Simulation summary

gaseous SnMe3(NC4H8), name: trimethyl(pyrrolidino)tin by binary-encounter-Bethe (BEB) theory on G0W0 levels//ωB97X-D3(BJ) (remark: not checked against measurements) → total electron-impact ionization cross section at 50 eV 26.8 Å², total electron-impact ionization cross section at 70 eV 28.0 Å², total electron-impact ionization cross section at 100 eV 26.8 Å², total electron-impact ionization cross section at 200 eV 20.8 Å², total electron-impact ionization cross section at 500 eV 12.0 Å², total electron-impact ionization cross section at 1000 eV 7.20 Å²
InGaZnO$_{4}$ in the amorphous state, reaction In-O + H2 → In-H + H-O of one molecule with one In-O bond, one representative site: d(In–O) = 2.26 Å, attacked In neighbors 6 O, leaving O neighbors 2 Zn + 2 In, ∠In–O–X = 90°, 99°, 132° from this bond by PBE0-D3(BJ) on r²SCAN+rVV10 geometries (remark: the same calculation in r2SCAN+rVV10 missed its lab check on reaction energies; a learned potential made the glass; other bonds change too; the search is unsure in glasses with a metal; reducing the cations instead may be far more favourable) → reaction energy (from the free gas and the empty glass, negative if favourable) 0.94 eV